Computed values

Calculations on an Er_Mg center in MgZnSe2 [P-4m2] (an ordered alloy) with DD-RSH-CAM yield a nearest-neighbour Er–Se distance, charge state -1 of 2.69 angstrom and a displacement of Er from the lattice site in charge state -1 of 0.35 angstrom.